CH3CCHCCH2 adsorbed on Si-terminated NiSi2(111); r2SCAN+rVV10//rev-vdW-DF2 (remark: the same calculation in rev-vdW-DF2 missed its lab check); reaction energy of formation from gaseous CH4 and gaseous H2 5.06 eV